Calculated properties

## Nb3Zn2 (space group I4/mmm, #139)
r2SCAN meta-GGA results
ρ0λ along c: 12.82 10⁻¹⁶ Ω m²

## Pt2SSe5Sn (space group P3m1, #156)
DFT-LDA results
remark: doubtful: the gap is so narrow that the bands may be crossed or inverted
calculated bandgap: 0.05 eV

## CaZn2Sn (space group Fm-3m)
GGA-PBEsol results
N(E) within ~0.2 eV of EF: 0.261 states/eV per atom
G_VRH: 10.39 GPa
Young's modulus (Voigt–Reuss–Hill average): 29.12 GPa
Drude plasma energy ħω_p averaged over directions: 6.091 eV
direction-averaged ρλ: 13.84 10⁻¹⁶ Ω m²
νH: 0.402

## CCo2RuSc (space group P4/mmm, #123), (001) in-plane biaxial strain of -2%
HSE06 hybrid DFT results
remark: doubtful
E(ε) − E(0): 12.86 meV atom⁻¹
average in-plane normal stress (+ tensile, − compressive): -9.198 GPa

## In2Si2O7 (space group C2/m)
HSE06+BSE results
refractive index n at 589 nm with electron-hole interaction: 1.885

## c-Zr3N4 (space group I-43d), -2% biaxial strain in the (001) plane
PET-OMat-S (machine-learned potential) results
lowest ω_opt(Γ) (< 0 if imaginary): 125.4 1/cm

## CoMnNi4 (space group Pmm2, #25), under 10 GPa
PET-OMat-S (machine-learned potential) results
remark: without LO-TO splitting
highest optical phonon frequency at Γ: 314 1/cm

## CuSnZr2 (space group P4/mmm, #123), keeping the Ti2CuSn lattice
SevenNet-l3i5 (machine-learned potential) results
remark: without LO-TO splitting
highest optical phonon frequency at Γ: 257 1/cm

## CoPdSi (space group F-43m)
r2SCAN meta-GGA results
calculated density: 7.896 g/cm^3
mean NN distance: 2.364 angstrom
lattice parameter a: 5.459 angstrom
mean bond length between the Co site and its 4 nearest neighbours: 2.364 angstrom

## BrCl3Fr2K2 (space group Pm, #6)
GGA-PBEsol results
ε∞ (isotropic average): 2.601
direction-averaged n(0): 1.613

## InIrRhTi (space group I-4m2, #119), (001) in-plane biaxial strain of +1%
GGA-PBEsol results
N(E) within ~0.2 eV of EF: 0.305 states/eV per atom
Fermi-surface average of vF: 5.993 10⁵ m/s
E(ε) − E(0): 2.367 meV atom⁻¹
average in-plane normal stress (+ tensile, − compressive): 2.615 GPa

## In3GaTe10 (space group Cm)
HSE06+D3(BJ) results
calculated bandgap: 1.25 eV

## Al2Mo3Ru3 (space group R32, #155)
PET-OMAD-S (machine-learned potential) results
lowest ω_opt(Γ) (< 0 if imaginary): 105.9 1/cm

## AlV3 (space group P4/mmm, #123)
GGA-PBEsol results
volume per atom: 13.5 Å^3/atom

## Al4CuIr (space group I422, #97)
AM05 results
N(E) within ~0.2 eV of EF: 0.363 states/eV per atom

## AgAlS4Zn2 (space group I-42m, #121)
PET-MAD-S 1.6+D3(BJ) (machine-learned potential) results
remark: without LO-TO splitting
highest optical phonon frequency at Γ: 446 1/cm

## AlGaMgO4 (space group Imma, #74)
MACE-MPA-0+D3(BJ) (machine-learned potential) results
Γ-point frequency of the computational cell's topmost phonon branch: 710.1 1/cm
mixing energy relative to MgAl2O4 and MgGa2O4 in the Fd-3m structure: 8.673 meV atom⁻¹

## BeS (space group P4_2/mnm, #136), uniaxial [001] strain of +1%
r2SCAN meta-GGA results
lattice parameter a: 5.897 angstrom
cell length c: 3.497 angstrom
calculated density: 2.243 g/cm^3
mean NN distance: 2.097 angstrom
smallest first-neighbour distance of beryllium: 2.097 angstrom
distance from beryllium to the furthest atom in its first coordination sphere: 2.134 angstrom
experiment: unstrained BeS (cubic, F-43m): density = 2.36 g/cm³ (298 K)

## ZrPt2S3Se3 (space group P3m1)
HSE06+D3(BJ) results
remark: doubtful: the gap is so narrow that the bands may be crossed or inverted
calculated minimum direct band gap: 1.297 eV

## AgKO (space group P4/nmm, #129)
r2SCAN meta-GGA results
remark: doubtful
directionally averaged hole effective mass (harmonic mean): 2.075 m0

## YNiGe2 (space group R-3m)
DFT-LDA results
volume per atom: 16.8 Å^3/atom

## Al3Ga2PAs4 (space group Imm2)
HSE06 hybrid DFT results
distance from phosphorus to the furthest atom in its first coordination sphere: 2.402 angstrom

## AuInS2 (space group R-3m)
r2SCAN meta-GGA results
G_VRH: 16.01 GPa
Young's modulus (Voigt–Reuss–Hill average): 44.58 GPa
elastic stiffness coefficient c11: 80.93 GPa
elastic stiffness coefficient c12: 36.75 GPa
elastic stiffness coefficient c13: 55.15 GPa

## Hf3S3Se2Te (space group P3m1), +0.75% biaxial strain in the (0001) plane
r2SCAN+D3(BJ)-ATM results
volume per atom: 25.1 Å^3/atom